Q: What does HSE06 give for In$_{2}$B$_{4}$PSb$_{5}$ (space group P3m1) (+1.5% equibiaxial strain in (0001))?
A: The computed bandgap energy is 0.0 eV.

Q: What does HISS give for Lu$_{9}$ZnGa$_{2}$ (space group Cmmm) (in the Y$_{9}$ZnGa$_{2}$ lattice)?
A: The computed bandgap energy is 0.0 eV.